compound; symmetry; functional; mean interband ε2 from 800 to 2500 nm
Ba2MgIn3Sn4; P-4m2, #115; r2SCAN; 21
ZrFe2P2; I4/mmm; r2SCAN; 32
Ag4Zn; C2/m; r2SCAN; 19
LaNiOs; Imma, #74; r2SCAN; 44
Zr2ZnGa; P4/mmm; r2SCAN; 33
Sr3In4Ge2; C2/m, #12; r2SCAN; 14
La3Te2S; C2/m; r2SCAN+rVV10; 24
La2Rh3IrSi4; P-4m2, #115; r2SCAN; 26